Simulation summary

compound; symmetry; system; method; remark; result
Mg₂Pb (magnesium plumbide); Fm-3m; Ag atom occupying a Mg lattice site (AgMg), site fraction 1/16; DFT (PBEsol); -; density of states within about 0.4 eV of the Fermi level 0.169 states/eV per atom
Ti₂CoCu₃Al₂; Pm; Ga atom occupying an Al lattice site (GaAl) (5-fold site), site fraction 1/8; r2SCAN+rVV10+SOC; -; density of states within about 0.4 eV of the Fermi level 0.636 states/eV per atom
SrRh₂Zn₂; I4/mmm; neutral Rh vacancy defect (VRh) (4-fold site), supercell of 30 atoms; r2SCAN+SOC; -; density of states within about 0.4 eV of the Fermi level 0.499 states/eV per atom
TaRu₅Al₄; P-1; neutral Al on the Ru site (AlRu) (next to 6 Al, 6 Ru and 2 Ta), supercell of 30 atoms; mBEEF; -; density of states within about 0.4 eV of the Fermi level 0.375 states/eV per atom
HfZr₃Ti₂Ni₂; I4mm; -; r2SCAN meta-GGA; -; "density of states within about 0.4 eV of the Fermi level 1.052 states/eV per atom; energy of mixing from Hf2TiNi and Zr2TiNi in the P4/mmm structure -0.020 meV/atom"
Ag8Cu; P-31m; neutral Ag vacancy (next to 9 Ag and 3 Cu), 27-atom cell; r2SCAN meta-GGA; doubtful; density of states within about 0.4 eV of the Fermi level 0.270 states/eV per atom
Zr₂TaSe₅Te; P1; neutral Se vacancy defect (VSe) (site 4 of 5), supercell of 36 atoms; r2SCAN+rVV10; -; density of states within about 0.4 eV of the Fermi level 0.372 states/eV per atom
TaS₂ (tantalum disulfide); R-3m; Pt atom occupying a Ta lattice site (PtTa), dopant: Pt, 25%; rMS-RPBEl; -; density of states within about 0.4 eV of the Fermi level 0.370 states/eV per atom